First-principles data

formula & space group & case & theory & remark & result \\
\hline
Cd$_{2}$SiAs$_{4}$ & Pnma & Va$_\text{As}$ center, 4c site (0.1, 0.25, 0.96) & r2SCAN with HSE06 band edges & further charges may be stable & E(2-/3-) - E$_{VBM}$ 0.71 eV; E$_{CBM}$ - E(2-/3-) 0.06 eV \\
tetragonal SiS$_{2}$ & I$\bar{4}$2d & B$_\text{Si}$ center & r2SCAN with HSE06 band edges & further charges may be stable & E(+/0) - E$_{VBM}$ 0.94 eV; E$_{CBM}$ - E(+/0) 3.26 eV; E(0/-) - E$_{VBM}$ 1.02 eV; E$_{CBM}$ - E(0/-) 3.18 eV \\
Sr$_{4}$(CN$_{2}$)N$_{2}$ (101) & Pnma & Sr termination above N, N (out of CN), Sr, C (out of CN) and 2 N, from the bulk band edges & r2SCAN meta-GGA & - & IP 2.21 eV \\
Sr2Cu3 & Cmcm & (110) surface, ending in Sr over Sr and Cu & r2SCAN meta-GGA & - & outward relaxation of surface Sr atoms relative to the slab center -0.22 Å \\
ZrNi$_{4}$In (111) & F$\bar{4}$3m & half a plane of In termination above Ni & r2SCAN meta-GGA & - & electron work function 4.31 eV \\
CdSeTe (Te content 25%) & P6$_{3}$mc & random-alloy phase & r2SCAN+rVV10 & - & alloy formation energy relative to the end members 8.5 meV/atom; regular-solution interaction parameter 0.090 eV per shared site; density ρ 5.66 g/cm^3; unit-cell volume increase over the Vegard value -0.2 % \\
AgAuI$_{2}$Cl$_{2}$ & C2/c & - & r2SCAN+rVV10 & - & χ (monolayer) 5.37 eV; layer thickness d (between outermost atomic centres) 3.54 Å; interlayer spacing in the crystal 6.03 Å; minimum interlayer atom–atom distance 3.65 Å \\
LiSr$_{2}$(CN$_{2}$)Br$_{3}$ & Fd$\bar{3}$m & Va$_\text{Br}$ center & r2SCAN with HSE06 band edges & - & 300 K emission peak width (FWHM) for capture of a VBM hole by the 0 charge state 0.56 eV \\
beta-MgMoO$_{4}$ & - & O$_\text{i}$ center, growth conditions giving the lowest defect formation energy & r2SCAN with HSE06 band edges & further charges may be stable & formation energy in the +2 charge state with the Fermi level at the valence band maximum 0.68 eV; formation energy in the +1 charge state with the Fermi level at the valence band maximum 1.04 eV; formation energy in the 0 charge state with the Fermi level at the valence band maximum 2.71 eV; formation energy in the -1 charge state with the Fermi level at the valence band maximum 5.78 eV; formation energy in the -2 charge state with the Fermi level at the valence band maximum 8.78 eV \\
SnMoO$_{4}$ & I4$_{1}$md & Va$_\text{Mo}^{0}$ center, under molybdenum-rich conditions & r2SCAN meta-GGA & - & defect formation energy without geometry optimisation 8.07 eV; variation of the total magnetic moment -6 μB \\
zircon-type ZrSiO$_{4}$ & - & Al$_\text{Si}$–Y$_\text{Zr}$ complex & r2SCAN meta-GGA & - & lowest calculated energy vs. the NN pair (charge -2, separation 4.68 Å) -0.25 eV \\
MnNi$_{2}$Al$_{3}$ (001) & P4/mmm & Al termination above Mn & r2SCAN meta-GGA & - & electron work function 4.21 eV \\